Computed values

Task: estimate the HSE06 result for an N dangling bond (backed by two Si) near the interface of Si3N4 on GaN(1-100) (at a depth of 1.5 Å in amorphous Si3N4 from interface 1) (remark: one site in one model; shallow levels aren't counted).
Answer: stable charge with the Fermi level at the VBM of GaN 1 e and stable charge with the Fermi level at the CBM of GaN -1 e

Q: What does r2SCAN ΔSCF on r2SCAN+rVV10 geometries give for a Si atom (in C4H12NSi; bonded to 2 H and N, and to O of the surface) of the adsorbed product of the step O-H* + SiH2(NEt2)2 → O-SiH2(NEt2)* + HNEt2 on hydroxylated monoclinic HfO2(-111), with 2.3 terminal OH and 2.3 bridging OH per nm² (coverage 0.76 per nm²) (remark: not checked against measurements; the product may have lower forms)?
A: The core-level Si 2p3/2 binding-energy shift (relative to Si bonded to 2 H and 2 N in gaseous SiH2(NEt2)2) is 0.05 eV, the initial-state part of the Si 2p3/2 shift (relative to Si bonded to 2 H and 2 N in gaseous SiH2(NEt2)2) is 1.08 eV and the final-state (screening) part of the Si 2p3/2 shift (relative to Si bonded to 2 H and 2 N in gaseous SiH2(NEt2)2) is -1.03 eV.

Q: What does r²SCAN give for As-for-Si substitution at the (114)[1-10] symmetric tilt grain boundary in MoSi2 with the C11b structure (substitutional at the most open Si site, one solute per 0.81 nm²) (remark: not checked against measurements)?
A: The segregation energy from a substitutional site in bulk MoSi2 (negative if bound) is -0.37 eV.

Task: estimate the HSE06 result for B on Al's site next to Y on Al's site in wurtzite AlN (P63mc) (charge +1, spin 1/2, about Cs symmetry, nucleus: B with 3 N at 1.46 to 1.53 Å, part of the defect, 2.82 Å from the atom with the most spin).
Answer: quadrupole coupling eQVzz/h of ¹¹B 3.57 MHz, field-gradient asymmetry η 0.12, net spin on the atom (in its Voronoi cell) 0.000 electrons and net p spin on the atom (in its PAW sphere) -0.004 electrons

Task: estimate the r2SCAN+rVV10 result for the reaction Cu* + Cl* + CF3COOH(g) → Cu vacancy + Cu(CF3COO)(g) + HCl(g) at a top Cu atom (originally bonded to 3 Cl) on CuCl(110) (1.60 nm² surface cell) (remark: this method missed its lab check on which materials etch; the whole slab distorted, so it may not be the real surface).
Answer: overall reaction energy per atom removed 3.65 eV

Task: estimate the DD-PBE0 on HSE06 geometries result for the Be_{Si}-Mg_{Si} complex in 4H-carborundum (4H polytype, charge 0, spin 1, on the hexagonal site of Si and the hexagonal site of Si, about C1 symmetry) (remark: may be spin-contaminated).
Answer: net spin on all the Be atoms -0.01 electrons, net spin on all the C atoms 1.83 electrons, net spin on all the Mg atoms 0.12 electrons and net spin on all the Si atoms 0.07 electrons

Task: estimate the harmonic transition-state theory on r2SCAN+rVV10//rev-vdW-DF2 result for the reaction Hf(N(CH3)2)2(NH3)(Cp)* → Hf(N(CH3)2)2(Cp)* + NH3* on Hf/N-terminated HfN(100) (remark: the same calculation in rev-vdW-DF2 missed its lab check on barriers).
Answer: log10 of the forward rate constant in s⁻¹ (200 °C) 10.9, log10 of the forward rate constant in s⁻¹ (300 °C) 11.6, log10 of the forward rate constant in s⁻¹ (400 °C) 12.0 and log10 of the backward rate constant in s⁻¹ (300 °C, per site at unit coverages) 3.4

Task: estimate the RPBE ΔSCF on r2SCAN+rVV10 geometries result for a Hf atom (bonded to 4 N, and to 2 O of the surface) of intact adsorbed Hf(NEtMe)4 on Mo(110) with half a monolayer of O adsorbed at three-fold hollows in a (2×1) pattern (surface coverage 0.55 nm⁻²) (remark: not checked against measurements; at best metastable, as a reacted form is lower; less sure for a transition metal in a compound).
Answer: core-level Hf 4f7/2 binding-energy shift (relative to Hf bonded to 4 N in gaseous Hf(NEtMe)4, after adding the adsorbate-free surface's work function) 0.48 eV